First-principles data

formula, symmetry, system, theory, remark, ZPE-uncorrected E_bind(O_i–vacancy) with attraction taken as positive [eV], "energy released when the vacancy captures an interstitial O atom (positive if exothermic, with r²SCAN zero-point correction) [eV]"
V2N, P-31m, "O trapped at a vacancy of N, the lowest of the inequivalent N sites, O next to 6 V", r2SCAN+rVV10 on rescaled r2SCAN geometries, not checked against measurements; includes the vacancy's move to another kind of site, 2.09, 2.10